1. Co20Si80 in amorphous form, melt-and-quench model, FM starting guess for the moments: LDA on PBEsol geometries (remark: not fully relaxed; a learned potential made the glass) mean size of an atom's magnetic moment 0.00 μB, largest size of an atom's magnetic moment 0.00 μB
2. V3Si in amorphous form, melt-and-quench model, FM starting guess for the moments: DFT (PBEsol) (remark: a learned potential made the glass) mean size of an atom's magnetic moment 0.00 μB, largest size of an atom's magnetic moment 0.00 μB
3. Co2Si in Pnma, randomly placed interstitial O atoms, 3.1 per 100 lattice sites, begun with parallel moments: DFT (PBEsol) (remark: any ferromagnetism of this host is weak, and may not be real) mean size of an atom's magnetic moment 0.27 μB, largest size of an atom's magnetic moment 1.03 μB